transition-state theory with Eckart tunneling on PBE0-D3(BJ)//ωB97X-D3(BJ) predicts that the gas-phase formation of Nb(SiCl3)I4 and HI from NbI5 and SiHCl3 by silylation (remark: not checked against measurements) has a log₁₀ of the rate coefficient in cm³ molecule⁻¹ s⁻¹ at 100 °C in the high-pressure limit of -28.1, a log₁₀ of the rate coefficient in cm³ molecule⁻¹ s⁻¹ at 200 °C in the high-pressure limit of -25.6, a log₁₀ of the rate coefficient in cm³ molecule⁻¹ s⁻¹ at 300 °C in the high-pressure limit of -24.0 and a log₁₀ of the rate coefficient in cm³ molecule⁻¹ s⁻¹ at 400 °C in the high-pressure limit of -22.8. r²SCAN predicts that a defect pair of a Ga substitutional and a H interstitial defect (Ga_Ge–H_i) in Ge (at the measured lattice, charge 0, Cs but nearly C3v symmetry, atom: the defect's H, with 1 Ge and 1 Ga as neighbours) has a largest wavenumber from the one-atom partial Hessian (rest of the lattice frozen) of 2131 cm⁻¹, a second-highest vibrational wavenumber from the single-atom partial Hessian (all other atoms frozen) of 269 cm⁻¹ and a single-atom vibrational frequency in the softest direction with all other atoms frozen of 263 cm⁻¹. TASK on r2SCAN geometries gives CdSe:I (wurtzite, P6₃mc) with I replacing 2.78% of the Se atoms (4.9×10²⁰ cm⁻³) (neutral dopants in a periodic supercell, lattice constants fixed at the undoped r2SCAN+rVV10 values, without SOC) (remark: the same calculation in HSE06 missed its lab check) a calculated change in Eg on adding as many electrons to the undoped host in jellium of -0.040 eV, an increase in the optical gap ΔEg,opt (undoped host, equal electron density in jellium) of 1.070 eV, a m*_opt (undoped host + jellium, same electron concentration) of 0.339 m₀ and an unscreened ħω_p (undoped host, same electron count, jellium background) of 1.41 eV. r2SCAN+rVV10 gives a 4-atom Pd cluster on bare CoSi2(111), ending in a Si-Co-Si trilayer (remark: this method missed its lab check; reactions weren't searched for, so a lower one may exist) a relative energy of the surface-bond-cleaving geometry versus the lowest-lying intact geometry of 0.03 eV. HSE predicts that Mg on Hf's site next to Sc on Hf's site in HfO2 [Pca21] (charge 0, spin 1/2, about C1 symmetry, nucleus: Sc with 6 O at 2.02 to 2.26 Å, part of the defect, 4.17 Å from the atom with the most spin) (remark: transition-metal guests' couplings missed their lab check; a lower, rearranged state exists; the electron may be partly the host's own) has a ⁴⁵Sc HFC principal component Aii (smallest by absolute value) of -0.55 MHz, an eigenvalue of the hyperfine matrix A(⁴⁵Sc) with the middle absolute value of 0.60 MHz, a principal ⁴⁵Sc hyperfine coupling constant (largest in magnitude) of -0.85 MHz and a ⁴⁵Sc contact hyperfine coupling due to core spin polarization of -0.03 MHz. LAK on r2SCAN geometries gives an O atom (bonded to 1 In and 2 Ga; 1.61 Å from the defect) at interstitial H (charge +1; as a hydroxyl; nearest metals Ga at 2.4 Å, Ga at 2.5 Å, In at 2.6 Å, Ga at 2.7 Å and In at 3.0 Å) in a-InGaZnO (In:Ga:Zn = 1:2:1) (remark: such values missed their lab check; a learned potential made the glass) a ¹⁷O QCC (C_Q) of 3.37 MHz. r²SCAN predicts that a defect pair of Si on the As site and a Li interstitial defect (Si_As–Li_i) in GaAs (charge 0, C3v symmetry, atom: the defect's Si, with 4 Ga and 1 Li as neighbours) has a largest wavenumber from the one-atom partial Hessian (rest of the lattice frozen) of 388 cm⁻¹, a second-highest vibrational wavenumber from the single-atom partial Hessian (all other atoms frozen) of 326 cm⁻¹ and a single-atom vibrational frequency in the softest direction with all other atoms frozen of 326 cm⁻¹. harmonic transition-state theory on r2SCAN+rVV10//rev-vdW-DF2 predicts that the reaction chd* → cyclo[CH2CHCHCHCHCH]* + H* on Si/Ti-terminated Ti5Si3(0001) (chd: 1,3-cyclohexadiene) (remark: the same calculation in rev-vdW-DF2 missed its lab check on barriers; run without spin, with rev-vdW-DF2's change with spin added; the program warned about an electronic state) has a log10 of the rate constant of the forward reaction in s⁻¹ at 200 °C of 6.9, a log10 of the rate constant of the forward reaction in s⁻¹ at 300 °C of 8.1, a log10 of the rate constant of the forward reaction in s⁻¹ at 400 °C of 9.0, a log10(k_rev/s⁻¹) at 300 °C, per site at unit coverages of -2.5 and a log10 of the reactive uptake coefficient per gas-surface collision at T = 300 °C of 0.0. G0W0@ωB97X-D3(BJ)//ωB97X-D3(BJ) gives gaseous SbOCl2 (name: dichlorooxoantimony) (remark: not checked against measurements) an IE of occupied level 7, numbered from the top with degenerate levels merged of 12.9 eV, an IE of occupied level 8, numbered from the top with degenerate levels merged of 13.0 eV, an IE of occupied level 9, numbered from the top with degenerate levels merged of 13.2 eV, an IE of occupied level 10, numbered from the top with degenerate levels merged of 13.9 eV, an IE of occupied level 11, numbered from the top with degenerate levels merged of 14.2 eV and an IE of occupied level 12, numbered from the top with degenerate levels merged of 14.2 eV. HSE gives a defect pair of Hf on the Al site and N on the O site (HfAl–NO) in rhombohedral AlLaO3 [R-3c] (lowest-energy structure taken separately for each charge) (remark: rough, as the host's stress is far from linear; not checked against measurements) a change in defect formation energy at -1.5% volumetric strain under hydrostatic deformation, charge state +2, Fermi level at the VBM of 364 meV, a change in defect formation energy at +1.5% volumetric strain under hydrostatic deformation, charge state +2, Fermi level at the VBM of -357 meV, a ΔE_form (+2% biaxial strain, (001) plane, q = +2, EF at VBM) of -712 meV, an E_form(ε = -1%) − E_form(ε = 0), uniaxial σ ∥ [100], q = +2, EF = EV, lowest-energy orientation of 226 meV and an E_form(ε = +1%) − E_form(ε = 0), uniaxial σ ∥ [100], q = +2, EF = EV, lowest-energy orientation of -74 meV. r2SCAN+rVV10//rev-vdW-DF2 gives H2 on the methylcyclopentadienyl-modified Ir(211) slab (initial MeCp surface density 2.2 per nm²) (surface cell area 1.82 nm²) (remark: the same calculation in rev-vdW-DF2 missed its lab check on clean surfaces; it may split as it lands) an adsorption energy ΔE_ads (exothermic negative) of -0.12 eV. r2SCAN molecular dynamics predicts that one impact of a neutral 75 eV Ar atom on (2×1)-reconstructed silicon (100) surface with one chlorine atom bonded to each dimer atom (perpendicular incidence, target point 0.1 Å from the highest Si, line 0.75 Å from Cl lying 1.9 Å above the top and 0.10 Å from Si lying at the top, substrate at 0 K, depth zero at the host's highest atom and negative above it) (remark: one trajectory, not a mean) has an increase in potential energy at t = 19.6 fs of 16.44 eV, an increase in potential energy at t = 24.5 fs of 5.82 eV, an increase in potential energy at t = 63.1 fs of 22.76 eV, an increase in potential energy at t = 176 fs of 47.53 eV, an increase in potential energy at t = 296 fs of 36.84 eV and an increase in potential energy at t = 392 fs of 28.30 eV. HISS predicts that a C dangling bond (backed by three Si) with added Cl near the interface of Al2O3 on 4H-SiC(0001) (1.0 Å into the 4H-SiC from interface 2, the C face, (000-1), of 4H-SiC against Al2O3) (remark: one site in one model; a metastable level in HSE06; a lower structure may be missing; includes a wider rearrangement of the stack; the carrier is trapped on other atoms nearby; the same calculation in HSE06 missed its lab check) has a 0/-1 trap level above the valence band edge of 4H-SiC of 1.86 eV. HSE06 on r2SCAN geometries predicts that an H atom (of a hydroxyl; nearest O at 0.970 and 2.46 Å; its O has Zn at 2.01 Å (which has 4 O), In at 2.27 Å (5 O), In at 2.62 Å (7 O)) at interstitial H (charge +1; as a hydroxyl; nearest metals Zn at 2.4 Å, In at 2.7 Å, In at 2.8 Å, Zn at 2.9 Å and Ga at 3.2 Å) in a-InGaZnO (In:Ga:Zn = 1:4:1) (remark: such values missed their lab check, which had only other elements; a learned potential made the glass) has a ²H quadrupole coupling constant C_Q of 0.294 MHz and an EFG asymmetry parameter η of 0.02. PBEsol with a finer k-mesh on r2SCAN+rVV10 geometries gives a shorted capacitor of wurtzite AlN (0001) between Pt(111) electrodes (8 cation planes thick, fcc Pt strained to fit the film, abrupt single-domain model, with 2/3 N added for each outermost cation at its top interface) (remark: not checked against measurements; an electrode reconstructed) an energy asymmetry between the polar states, E(Pup) − E(P_down) of -0.92 J m⁻². r2SCAN ΔSCF gives an O atom (of a hydroxyl; neighbours Ga at 1.92 Å (which has 4 O), In at 2.17 Å (5 O); H at 0.974 Å; 0.97 Å from the defect) at interstitial H (charge -1; as a hydroxyl; nearest metals Ga at 2.4 Å, In at 2.7 Å, In at 2.8 Å, Ga at 3.0 Å and Ga at 3.1 Å) in amorphous In-Ga oxide (In:Ga = 1:1) (remark: a learned potential made the glass; it may ionize in a larger cell; metals trap two of the electrons, and in HSE06 such forms are almost never as stable as charge +1; without the cell's charged background, about 0.2 eV higher per unit of positive charge) an O 1s BE shift vs. mean O BE of the defect-free film of 1.68 eV. HISS + one-dimensional multiphonon theory with HSE06 coupling gives Co on C's site in C [Fd-3m] (net spin 2 μB at charge -1 and 3 μB at charge -2) (remark: other routes probably dominate; such values missed their lab check badly, and real capture can be far faster) a σn(T = 300 K) for direct multiphonon capture of an electron at a defect of charge -1 of 1.6e-24 cm². HSE gives Os on the Ga site (OsGa) in GaP (spin-polarized, total moment 0 μB at charge state +1 and 1 μB at charge state 0) (remark: such barriers missed their lab check, and real ones can be far lower) a Marcus barrier height for electron trapping at the defect with charge +1 of 1.50 eV, a height of the crossing point above the initial-state minimum in the configuration coordinate diagram, hole capture at q = 0 of 0.99 eV and a Marcus barrier height for hole trapping at the defect with charge 0 of 0.77 eV. r²SCAN predicts that Mo interstitial in a-MgAl2O4 (charge state q = +1, lowest-energy site per supercell, averaged over supercells) (remark: this method missed its lab check; a learned potential made the glass) has a nearest-neighbor distance of Mo of 2.15 angstrom. PBEsol on r2SCAN+rVV10 geometries gives an unsupported (001) nanosheet comprising 6 cationic layers of m-Hf0.5Zr0.5O2 (P21/c) (Hf and Zr on alternating planes, 2×1 lateral cell, bare faces, 1 Ba_Hf + 1 V_O in each 53 Å² cell, dopants in the first subsurface cation plane of the face that had the lower vacuum level prior to doping) (remark: not checked against measurements) an E_sol per Ba (rocksalt BaO → monoclinic HfO2) of 0.262 eV per Ba and a doping-induced change in the vacuum-level step (face with the higher undoped vacuum level minus face with the lower) of 0.34 eV. r²SCAN gives dissolved Rh in MoP [P-6m2] (rich limits set by the pure elements or spontaneous vacancies, ignoring other compounds) (remark: this method missed its lab check) an equilibrium activation energy Q for diffusion via Mo vacancies in the Mo-rich limit, measured from its lowest-energy site of 5.88 eV and an equilibrium Ea for Mo-vacancy-assisted diffusion from the ground-state site, P-rich of 4.46 eV. RPBE on r2SCAN geometries gives the recoil ejection of S from the surface of S/Cu(110) at a coverage of 5.6 atoms/nm² (T = 0 K, cell area A = 0.72 nm², outward recoil ⊥ surface, outermost S bound to 5 substrate Cu atoms) (remark: the same calculation in r2SCAN missed its lab check on differences between elements' cohesive energies) an energy to remove a neutral S atom to infinity without relaxation of 4.27 eV. DD-PBE0 on HSE06 geometries predicts that Sc on Hf's site next to W on Hf's site in HfZrO4 [Pc] (polar orthorhombic phase, Hf and Zr in alternate (001) planes, charge 0, spin 1/2, about C1 symmetry, nucleus: Zr with 7 O at 2.03 to 2.25 Å, 3.47 Å from the atom with the most spin) (remark: hardly checked against measurements for such a metal; the isotropic part is numerically unsure by about 3 MHz; the isotropic part lacks core polarization) has a ⁹¹Zr Fermi contact term A_iso of -11.9 MHz. detailed balance with unit sticking on optB88-vdW//rev-vdW-DF2 gives Al(CH3CH(CH2)CH3)2Cl* on RuAl(110) with mixed Al/Ru termination (remark: the same calculation in rev-vdW-DF2 missed its lab check on binding energies) a log10 of the rate constant for desorption in s⁻¹ at 200 °C of -7.9, a log10 of the rate constant for desorption in s⁻¹ at 300 °C of -3.1 and a log10 of the rate constant for desorption in s⁻¹ at 400 °C of 0.3. r2SCAN+rVV10 with HSE06 band edges gives Ti on the Bi site (TiBi) in rhombohedral Bi2Te3 (remark: such peaks were too low in GaN; this method missed its lab check on levels) a vertical emission energy for radiative hole capture by the 0 state of 0.39 eV. ωB97M-V/C-PCM//B3LYP-D4 gives acid hydrolysis of the Hf–O bond in the HfO2 cluster model Hf(OH)F2-OHf(OH)3 by aqueous H3O⁺ (hydrolysis in 1 M etchant with 3 extra explicit solvent waters) (remark: this method missed its lab check; the change with temperature is unreliable; the metal has fewer neighbors than in many solids, so may react far more easily than its film; the metal may hold too few waters; ωB97M-V's barriers on metals are below measured ones; forms with a further bridge, which can be much lower, were left out) a log10(k_Eyring/s⁻¹) per bond at 80 °C with 1 mol/L etchant of 1.9 and a log10(k_Eyring/s⁻¹) per bond at 160 °C with 1 mol/L etchant of 3.8. rev-vdW-DF2 with spin-orbit coupling predicts that a bilayer of H-WSeTe (Se-W-Te from the bottom) on H-WSeTe (Te-W-Se from the bottom) in AbA BcB stacking (sites lettered from the bottom, anions in capitals) (remark: not checked against measurements) has an EVB(K) − E_(VB−1)(K) of 76 meV and a site-averaged interlayer electrostatic potential difference φ_upper − φ_lower of -70.8 mV. r2SCAN+rVV10 predicts that the reaction O-Ga(NMe2)2* + H2O → O-Ga(NMe2)(OH)* + HNMe2 (co-reactant's ligand exchange; following O-H* + Ga(NMe2)3 → O-Ga(NMe2)2* + HNMe2; the grafted Ga is bonded to two O of the surface) on hydroxylated bixbyite In2O3(111), with 3.4 bridging OH per nm² (1.78 nm² cell) has a TS distance between the H and N atoms that become bonded of 1.29 angstrom, a TS distance between the Ga and O atoms that become bonded of 2.15 angstrom, a d(O–H) at the TS (bond cleaved) of 1.22 angstrom, a d(Ga–N) at the TS (bond cleaved) of 2.01 angstrom and a lower bound on ν‡ (imaginary mode, absolute value) of 911 cm⁻¹. GGA-PBEsol predicts that polar orthorhombic (Pca21) Hf0.25Zr0.75O2 with Sr on 3.12% of the cation sites and compensating vacancies on 1.56% of the O sites (σ = 0, Zr24Hf7SrO63 SQS (one configuration), homogeneous P reversal through Pbcm, O anions traversing the metal planes) (remark: the same calculation in r2SCAN+rVV10 missed its lab check; real films switch at far lower fields) has an intrinsic coercive field from the maximum slope of the switching path, forward of 15.7 MV/cm and an intrinsic coercive field from max. dE/dP along the path, backward switching of 15.9 MV/cm. rev-vdW-DF2 gives gaseous Ga2(C11H23NO3)2(Me)2 (C11H23NO3 has SMILES COCCN(CC(C)(C)[O-])CC(C)(C)[O-]) (from the crystal with space group P-1, 1 formula unit per primitive cell, hypothetical packing copied from the Al analogue) a dipole moment magnitude of 0.00 D, a mean bond length ⟨d(Ga–O)⟩ of 1.950 angstrom, a mean bond length ⟨d(Ga–C)⟩ of 1.973 angstrom and a mean bond length ⟨d(Ga–N)⟩ of 2.377 angstrom. ωB97M-V/SMD//B3LYP-D4 predicts that the intermediate formed during Al–As scission of the AlAs model cluster Al(OH)2(H2O)-AsH2 by aqueous HCl (3 further explicit waters, etchant at 1 mol/L, its parts already together, direct path with no adduct; at this point: with the bond whole and no new group other than water on the metal) has an Al-As WBO (bond to leaving group) of 0.37, an IAO atomic charge at the Al centre of 1.44 e and a partial charge on the leaving arsenic from intrinsic atomic orbital analysis of 0.26 e. ωB97M-V/SMD//B3LYP-D4 gives the intermediate in the aqueous oxidation of the Si-H bond of SiH(NH2)2-H (a cluster model of hydrogen-rich nitride or polysilazane) by peracetic acid (3 further explicit waters, etchant at 1 mol/L, multistep oxidation; at this point: adduct) a Si-H WBO (bond to leaving group) of 0.85, an IAO atomic charge at the Si centre of 1.26 e, a partial charge on the leaving hydrogen from intrinsic atomic orbital analysis of -0.21 e and a WBI of the newly formed Si–O bond of 0.50.